Q: What does r2SCAN+rVV10 give for HfCl4 adsorbed on a full inhibitor layer of 1,3-dimethylimidazol-2-ylidene (bound by IMe → C5H7N2* + ½ H2; 3.4 per nm²) on clean Cu(111) (1.48 nm² surface unit cell) (remark: the adsorbed precursor has a lower state, perhaps behind a barrier)?
A: The shortest Hf–C distance between the molecule and an inhibitor (Hf in the molecule, C in the inhibitor) is 2.62 Å, the vertical distance of the precursor's Hf above the undisturbed layer's highest heavy atom is 1.8 Å and the net QTAIM (Bader) charge of the adsorbed species is -0.18 e.

Q: What does CCSD(T)//ωB97X-D3(BJ) give for the gas-phase dissociative ionization e⁻ + HN3 → NNN⁺ + H + 2 e⁻ (parent molecule: hydrazoic acid)?
A: The thermochemical onset at 0 K is 14.80 eV.

Task: estimate the rev-vdW-DF2 on r2SCAN+rVV10 geometries result for the reaction Si-O + HF → Si-F + H-O of one molecule with one Si-O bond in Si4O5N2 glass (via the lowest-energy TS located among the bonds studied) (remark: barely checked against measurements; a learned potential made the glass; probably about 0.2 eV too low, to judge by coupled cluster on molecules).
Answer: activation energy relative to the molecule's lowest-energy state next to the bond 0.59 eV

Q: What does HISS give for Ni on C's site in C in Fd-3m (net spin 0 μB at charge +2 and 1 μB at charge +1)?
A: The ΔQ (+2/+1) is 1.10 amu^½ Å and the max. atomic displacement, +2/+1 is 0.12 Å.

Q: What does B2GP-PLYP-D3(BJ)//ωB97X-D3(BJ) give for the gas-phase dissociation YCl2(OMe) → YCl2 + OCH3 (remark: not checked against measurements)?
A: The bond dissociation energy (BDE) at 0 K is 5.05 eV.

Q: What does r2SCAN ΔSCF on r2SCAN+rVV10 geometries give for an F atom (bonded to Mo; F-Mo 1.85 Å; one of 2 alike) of intact adsorbed MoF6 on TiN(111) with a complete O monolayer at the would-be N positions and 1/3 ML of H bound to O (adsorbate coverage of 1.08 per nm²) (remark: not checked against measurements; an idealized termination; may be in another magnetic state; a bond of the surface opens)?
A: The F 1s initial-state shift vs. Mo-bound F in MoF6(g), adsorbate-free surface work function added is -3.08 eV.

Q: What does rev-vdW-DF2 give for CH2C(C)CH on O-precovered Ru(0001) (3.9 O/nm²) (1.02 nm² surface supercell)?
A: The Bader net charge Q_ads is -0.81 e, the adsorbate-induced work function change is -0.32 eV and the upper end of the adsorbate's harmonic vibrational spectrum is 3126 cm^-1.

Q: What does HSE06 on r2SCAN geometries give for a Zn atom (bonded to 5 O; 3.70 Å from the defect) at an O vacancy holding one H (charge -1; as H on metal; the missing O was bonded to 1 In and 3 Zn; nearest metals Zn at 1.5 Å, Zn at 1.7 Å, Zn at 1.8 Å, Zn at 2.6 Å and Zn at 2.9 Å) in amorphous In-Zn-O with In:Zn = 1:3 (remark: such values missed their lab check; a learned potential made the glass; metals trap two of the electrons, and in HSE06 such forms are almost never as stable as charge +1)?
A: The electric quadrupole interaction constant C_Q(⁶⁷Zn) is 18.2 MHz.

Q: What does ωB97M-V//ωB97X-D3(BJ) give for the gas-phase ligand-exchange reaction In(CH3)3 + SiCl4 → In(CH3)2Cl + SiCl3CH3 (remark: not checked against measurements)?
A: The ΔrH(298 K) is -93.2 kJ mol⁻¹, the reaction free energy ΔG at 100 °C and 1 bar is -94.0 kJ mol⁻¹, the reaction free energy ΔG at 200 °C and 1 bar is -94.5 kJ mol⁻¹, the reaction free energy ΔG at 300 °C and 1 bar is -95.0 kJ mol⁻¹ and the reaction free energy ΔG at 400 °C and 1 bar is -95.6 kJ mol⁻¹.

Task: estimate the HSE result for an interstitial N atom in zinc-blende GeSi in F-43m (remark: a lower state may be missing; this method missed its lab check).
Answer: donor level (0/+) above Ev 0.35 eV, donor level (0/+) below Ec 0.74 eV, acceptor level (−/0) above Ev 0.62 eV and acceptor level (−/0) below Ec 0.47 eV

Task: estimate the B2GP-PLYP-D3(BJ)//ωB97X-D3(BJ) result for the gas-phase electron-impact dissociative ionization Ir(CO)4 + e⁻ → CO⁺ + Ir(CO)3 + 2e⁻ (remark: not checked against measurements).
Answer: thermochemical onset at 0 K 15.45 eV

Q: What does GGA-PBEsol give for CsCl-type RuZr (r²SCAN geometry)?
A: The average Fermi velocity is 7.76 ×10⁵ m/s.

Q: What does HSE06 on r2SCAN+rVV10 geometries give for ZrO2:Sc (Pca2₁, 18.8% cation-site substitution, 4.69% of O sites vacant for charge balance) (zero external stress, single Zr26Sc6O61 SQS cell, concerted ferroelectric switching by O migration across the cation layers via Pbcm) (remark: not checked against measurements; a more distorted form of the stress-free polar phase is lower)?
A: The ferroelectric switching barrier is 161.3 meV per formula unit.

Q: What does HSE06 ΔSCF on r2SCAN geometries give for an In atom (with a share of the trapped electrons; neighbours O at 2.10, 2.14, 2.20 and 2.43 Å; nearest metal Zn at 2.76 Å; 3.35 Å from the defect) at an O vacancy holding one H (charge -1; as H on metal; the missing O was bonded to 1 In, 1 Ga and 2 Zn; nearest metals Zn at 1.9 Å, Zn at 1.9 Å, In at 2.5 Å, Ga at 2.9 Å and In at 3.4 Å) in amorphous phase of In-Ga-Zn-O with 1:1:2 cation stoichiometry (remark: not checked against measurements; a learned potential made the glass; it may ionize in a larger cell; metals trap two of the electrons, and in HSE06 such forms are almost never as stable as charge +1; includes a lasting rearrangement of the glass; without the cell's charged background, about 0.2 eV higher per unit of positive charge)?
A: The indium 3d core-level binding energy minus its mean value in the film without defects is -0.62 eV.

Q: What does r2SCAN+rVV10 give for a rearranged F-bearing amorphous SiO2 surface at an adsorbed HF coverage of 1.4 nm⁻² (surface unit cell of 1.45 nm²) (remark: a rebuilt layer, which a real surface needn't reach; from a provisional projection; one patch of a glass that a learned potential made)?
A: The H-O ICOHP (avg.), added H attached to 1 O is -9.28 eV and the mean H-O bond order (ICOBI) for added H bonded to 1 O is 0.79.

Task: estimate the GGA-PBEsol result for Hf-doped rutile TiO2 (1 Hf replacing Ti in 8 formula units) (coherent (101) epitaxy on SnO2, film symmetry P1, in the basis of the undistorted rutile cell) (remark: not checked against measurements; for one orientation of the dopants; undoped rutile TiO2 comes out much too soft; includes local shifts around the defects).
Answer: average polar shift of Ti in the a direction 0.033 Å, polar displacement parallel to b averaged over titanium sites 0.034 Å and average polar displacement of Ti along c 0.014 Å